Computed values

## monoclinic HfZrSe<sub>2</sub>Te<sub>2</sub> (space group C2/m), 2D form, number of layers: 1
LDA results
remark: doubtful
density of states within about 0.2 eV of the Fermi energy: 0.198 states/eV per atom

## tetragonal WGeSi (space group I4mm), (110) facet, 11.6 Å slab
LDA results
density of states within about 0.2 eV of the Fermi energy: 0.611 states/eV per atom

## monoclinic ordered MnSi<sub>0.5</sub>Ge<sub>0.5</sub> (space group P2<sub>1</sub>), (001) facet, 13.8 Å slab
r2SCAN results
density of states within about 0.2 eV of the Fermi energy: 0.391 states/eV per atom
spin polarization around the Fermi energy: -32.77 %
maximum local spin moment: 3.317 μB

## orthorhombic TiAl<sub>2</sub>N<sub>3</sub> (space group Pmmn), (010) facet, 8.2 Å slab
PBEsol results
density of states within about 0.2 eV of the Fermi energy: 0.136 states/eV per atom

## orthorhombic VW<sub>2</sub>Si<sub>6</sub> (space group Immm), (110) facet, 8.8 Å slab
PBEsol results
density of states within about 0.2 eV of the Fermi energy: 0.556 states/eV per atom

## TaNbRu2 (space group P4/mmm)
PBEsol results
density of states within about 0.2 eV of the Fermi energy: 0.841 states/eV per atom
mean magnitude of the group velocity on the Fermi surface: 4.140 10⁵ m/s
G<sub>Hill</sub>: 91.91 GPa
modulus of elasticity (Hill average): 246.1 GPa
elastic stiffness coefficient c<sub>11</sub>: 438.4 GPa
elastic stiffness coefficient c<sub>12</sub>: 150.5 GPa

## 6R-TaS2 (space group R3m), sheet, 4 layers
r2SCAN results
density of states within about 0.2 eV of the Fermi energy: 0.552 states/eV per atom

## MgAl<sub>2</sub>, (0001)-cut slab, roughly 7 Å in thickness, a {111} face of the cubic parent, outermost aluminum substituted with indium
PBEsol results
density of states within about 0.2 eV of the Fermi energy: 0.500 states/eV per atom

## fluorite-type CoSi<sub>2</sub>, (111) facet, 15.5 Å slab
LDA results
density of states within about 0.2 eV of the Fermi energy: 0.472 states/eV per atom

## In2PAs (space group R-3m), (11-20) surface, 7.8 Å film
PBEsol results
density of states within about 0.2 eV of the Fermi energy: 0.459 states/eV per atom

## tetragonal CoRu (space group P4/mmm), (110) facet, 3.6 Å slab
PBE results
density of states within about 0.2 eV of the Fermi energy: 1.833 states/eV per atom
spin polarization around the Fermi energy: -21.55 %

## monoclinic IrPtSi<sub>2</sub> (space group P2<sub>1</sub>/m)
LDA results
density of states within about 0.2 eV of the Fermi energy: 0.133 states/eV per atom

## orthorhombic TaW (space group Cmmm), (100) facet, 8.0 Å slab
PW91 results
density of states within about 0.2 eV of the Fermi energy: 1.043 states/eV per atom

## PtPdSi2 (space group Pmn21)
PBEsol results
density of states within about 0.2 eV of the Fermi energy: 0.231 states/eV per atom

## hexagonal TiS (space group P-6m2), (11-20) facet, 9.6 Å slab
PW91 results
density of states within about 0.2 eV of the Fermi energy: 0.872 states/eV per atom

## rhombohedral TaRu (space group R-3m), (11-20) facet, 8.7 Å slab
PBEsol results
density of states within about 0.2 eV of the Fermi energy: 1.069 states/eV per atom

## PdAuSn<sub>8</sub>, (010)-cut slab, approximately 12 Å thick, indexed in the ordered unit cell, with Bi on the outermost Sn sites
r2SCAN results
remark: doubtful
density of states within about 0.2 eV of the Fermi energy: 0.489 states/eV per atom

## orthorhombic Hf<sub>2</sub>Zr<sub>3</sub>C<sub>2</sub>N<sub>3</sub> (space group Immm), (010) facet, 4.6 Å slab
PBEsol results
density of states within about 0.2 eV of the Fermi energy: 0.334 states/eV per atom

## TiMoN (space group I41md)
vdW-DF-C09 results
density of states within about 0.2 eV of the Fermi energy: 0.818 states/eV per atom

## Pd2Au3Ag (space group C2/m), (100) surface, 9.3 Å film
PBEsol results
density of states within about 0.2 eV of the Fermi energy: 0.376 states/eV per atom

## InTe (space group P63/mmc), (10-10) surface, 15.0 Å film
PBE results
remark: doubtful
density of states within about 0.2 eV of the Fermi energy: 0.356 states/eV per atom

## hexagonal AuZn (space group P6<sub>3</sub>/mmc), (10-10) facet, 13.6 Å slab
RPBE results
density of states within about 0.2 eV of the Fermi energy: 0.287 states/eV per atom

## PdSb2 (space group Pa-3), (001) surface, 9.7 Å film
PBEsol results
remark: doubtful: the cells may differ in a second way, such as a distortion that only some of them made, so their differences needn't come from the stated change
density of states within about 0.2 eV of the Fermi energy: 0.434 states/eV per atom

## face-centered cubic Co, (111) facet, 8.1 Å slab
LDA results
density of states within about 0.2 eV of the Fermi energy: 0.856 states/eV per atom
spin polarization around the Fermi energy: -62.58 %
maximum local spin moment: 1.715 μB